Simulation summary

[r2SCAN] Mo4Cr3 (space group I4/mmm), (001) surface, no spin: surface energy γ = 3.7 J/m^2
[r2SCAN] B3Mo2NiW (space group Cmcm), (131) surface plane, non-spin-polarized: surface energy γ = 3.3 J/m^2
[r2SCAN] CsCl-type RuZr, (211) surface plane: surface energy γ = 2.4 J/m^2
[r2SCAN] CuLa3O (space group Cmcm), (130) surface plane: surface energy γ = 0.8 J/m^2